Computed values

Crystal & Space group & Case & Functional & Result \\
\hline
Cr1 N2 Ti1 & P4/mmm, No. 123 & at the lattice parameters of CrZrN$_{2}$ & DFT (PBE) & density of states within about 0.2 eV of the Fermi level 0.436 states/eV per atom; mean Fermi velocity 4.560 10⁵ m/s; spin polarisation near the Fermi level 5.31 %; shear modulus (Hill average) 99.90 GPa; Young's modulus (Hill average) 232.5 GPa; elastic constant C11 275.7 GPa \\
GaAl2 & P-3m1 & - & PBE+D3(BJ) & density of states within about 0.2 eV of the Fermi level 0.380 states/eV per atom; mean Fermi velocity 14.37 10⁵ m/s \\
Al5 Au1 S8 & F-43m, No. 216 & - & PBE0 & calculated band gap 2.75 eV \\
C1 Ge7 Pb2 Si6 & P3m1, No. 156 & at 1 gigapascals & DFT (PBEsol) & volume 21.5 Å³ per atom \\
Hf1 Si6 Ta2 & C222, No. 21 & - & rSCAN & density of states within about 0.2 eV of the Fermi level 0.202 states/eV per atom \\
dibarium titanate & I4/mmm, No. 139 & at the lattice parameters of Sr$_{2}$TiO$_{4}$ & DFT (PBEsol) & elastic constant C33 399.7 GPa; elastic constant C44 19.39 GPa \\
Ni1 Pd1 Pt2 Si4 & Pm, No. 6 & - & DFT (PBEsol) & formation energy -0.66 eV per atom \\
Au2 Bi1 Co1 In1 & P3m1, No. 156 & at the lattice parameters of CoAu$_{2}$InSb & DFT (PBE) & mean distance to the nearest neighbour 2.767 Å; mean distance from the Bi site to its 11 nearest neighbours 3.177 Å \\
Au3 In2 & C2/m, No. 12 & - & DFT (PBEsol) & formation energy -0.15 eV per atom \\
Be2 N4 Si1 Sn1 & Aem2, No. 39 & - & SevenNet-0+D3(BJ) (machine-learned potential) & volume 9.5 Å³ per atom \\
W2S3Se & P3m1 & +1% biaxial strain in the (0001) plane, other dimensions held & PET-OMAD-S+D3(BJ) (machine-learned potential) & energy relative to the unstrained cell 3.300 meV/atom; mean in-plane stress, positive in tension 3.027 GPa \\
ruthenium monosilicide & Fm-3m, No. 225 & - & MACE-MPA-0 (machine-learned potential) & energy relative to the P213 structure 657.4 meV/atom \\
Y2Ti2O3S3 & P-4m2 & at 7.5 GPa & DFT (PBE) & net magnetic moment 0.10 μB per atom \\
Br6 Hg1 K2 Zn1 & P4/mmm, No. 123 & at 4.5 gigapascals & PET-OMAD-S (machine-learned potential) & volume 27.4 Å³ per atom \\
Ge1 O8 Sn3 & C2/m, No. 12 & - & PET-OMat-S (machine-learned potential) & volume 11.9 Å³ per atom \\
S4 Sn1 Ta1 & P2/m, No. 10 & - & PBE+D3(BJ) & density of states within about 0.2 eV of the Fermi level 0.409 states/eV per atom \\
Ga3 In1 N6 Sc2 & Pm, No. 6 & (010) in-plane biaxial strain of +1.5%, no out-of-plane cell relaxation & DFT (PBEsol) & mean distance to the nearest neighbour 2.158 Å; shortest distance from Sc to its first shell of neighbours 2.197 Å; longest distance from Sc to its first shell of neighbours 2.318 Å \\
MgZnO2 & P-4m2 & -1% biaxial strain in the (001) plane & rigid-ion Morse (force field) & volume 11.8 Å³ per atom \\
SnSi11 & P-4m2 & +3% biaxial strain in the (001) plane, other dimensions held & DFT (PBEsol) & energy relative to the unstrained cell 22.50 meV/atom; mean in-plane stress, positive in tension 5.360 GPa \\
PdCo2P2O8 & P21/c & - & PBE+U & largest spin moment on one atom 2.780 μB \\
Co3 Cu3 Pt2 & P4mm, No. 99 & ε$_{biax}$ = -3% in the (001) plane & DFT (PBE) & density of states within about 0.2 eV of the Fermi level 0.857 states/eV per atom; spin polarisation near the Fermi level -51.13 %; largest spin moment on one atom 1.730 μB \\
InBa2NbO6 & P4/mmm & at 1.5 GPa & rSCAN & calculated smallest direct gap 1.758 eV \\
Ga1 Sn1 Y1 & P-62m, No. 189 & - & PET-OMAD-S (machine-learned potential) & lowest optical phonon at the zone centre (negative if imaginary) 43.25 cm⁻¹ \\
Fe2 Ni1 & Fd-3m, No. 227 & - & EAM (force field) & energy relative to the Cmme structure 238.0 meV/atom \\